Computed values

rhombohedral HfSi5C6 (R3), +3% biaxial strain in (0001), no Poisson relaxation / rMS-RPBEl / energy relative to the unstrained cell 31.78 meV/atom / mean in-plane stress, positive in tension 14.21 GPa
orthorhombic TiNbWAg (Pmmm), lattice fixed to that of TiNbWRu / PBEsol+DMFT / largest lasting moment of a d shell in the paramagnet 0.129 μB / largest instantaneous moment of a d shell 1.741 μB / mass enhancement of the quasiparticles 1.106
orthorhombic RuIrO4 (Cmmm) / LDA+U / density of states within about 0.4 eV of the Fermi level 0.516 states/eV per atom
rhombohedral NaSnP (R3m) / HSE06 / mean electron effective mass 0.27 m_e
Sr2CaInN3 (P4/mmm) / rSCAN / density of states within about 0.2 eV of the Fermi level 0.227 states/eV per atom
3R-WS2, under +4.5% shear between [1-100] and [11-20] / HSE06+D3(BJ) / theoretical smallest direct gap 2.315 eV; vs measured: unstrained WS2 (3R, R3m): smallest direct gap = 2.06 eV (77 K, A exciton transition energy, exciton binding not added)
hexagonal ordered GaTe0.5S0.5 (P6_3mc) / HSE06+D3 / theoretical smallest direct gap 1.460 eV
tetragonal Pd5Ge7 (I4mm) / SevenNet-l3i5 (machine-learned potential) / lowest optical phonon at the zone centre (negative if imaginary) 12.55 cm⁻¹
tetragonal Mg5InGa (P4/mmm) / SCAN+rVV10 (remark: doubtful: the k-mesh, or the interpolation on it, may be too coarse) / density of states within about 0.2 eV of the Fermi level 0.308 states/eV per atom
spinel MgTi2O4, +2% strain along [001], no Poisson relaxation / r²SCAN / theoretical band gap 0.0 eV
rhombohedral YLaAl2O6 (R-3) / GGA-PBEsol / elastic Debye temperature 532.4 K
tetragonal Cs2PbBr2ClI (I4mm) / TASK / hole mass (harmonic mean over directions) 0.408 m_e
NaSr2SbO (P4/mmm) / GGA-PBEsol / lowest optical phonon at the zone centre (negative if imaginary) 78.61 cm⁻¹
monoclinic Au5Ge (C2/m) / WC (remark: doubtful: it includes the strain energy of another functional's geometry) / formation energy 0.0 eV/atom
CuPbSeTe (Amm2) / HSE06 / theoretical band gap 0.0 eV
hexagonal Sc3CuAl3Ge2 (P-62m) / GGA-PBEsol / shear modulus (Hill average) 66.29 GPa / Young's modulus (Hill average) 163.0 GPa / elastic constant C11 173.5 GPa / elastic constant C12 61.43 GPa / elastic constant C13 63.53 GPa / elastic constant C33 180.4 GPa
rhombohedral ordered Cd0.4Mg0.6S0.2Se0.8 (R3m) / GGA-PBEsol / formation energy -1.0 eV/atom
La2RuRhGe2 (P-4m2) / PBEsol+SOC (remark: doubtful: it includes the strain energy of another functional's geometry) / formation energy -0.8 eV/atom
rhombohedral Na2ScInBr6 (R3) / GGA-PBEsol / elastic Debye temperature 135.8 K
cubic BN (F-43m) / PBEsol on HSE06 bands+SOC / electron mobility at 300 K (mean over directions) 1241 cm²/(V s) / hole mobility at 300 K (mean over directions) 367.9 cm²/(V s); vs measured: electron mobility = 200 cm²/(V s) (zincblende, n-type, highest achieved, donor density 6e16 cm-3), hole mobility = 500 cm²/(V s) (cubic, 300 K, p-type, acceptor concentration 5e18 cm-3)
Ta5Rh (P4/mmm), +2% biaxial strain in the (001) plane / PET-OMat-S (machine-learned potential) / energy relative to the unstrained cell 11.10 meV/atom / mean in-plane stress, positive in tension 5.135 GPa
cubic Pb2AlTaO6 (Fm-3m) / HSE06 / theoretical smallest direct gap 3.757 eV / hole mass (harmonic mean over directions) 0.435 m_e
tetragonal Sn2PbSi (I-42d) / optB88-vdW (remark: without LO-TO splitting) / highest zone-center phonon frequency 293 cm-1
tetragonal LuHfTaO6 (P4_2nm) / r2SCAN+D3(BJ)-ATM / formation energy -3.6 eV/atom